{"formula": "scandium disilicide", "sg": "I41/amd", "xc": "r2SCAN", "mass density [g/cm3]": 3.25, "energy above the convex hull of competing phases [meV/atom]": 193, "energy of cohesion [eV per atom]": 4.84, "total density of states (TDOS) at EF [per eV per atom]": 0.33}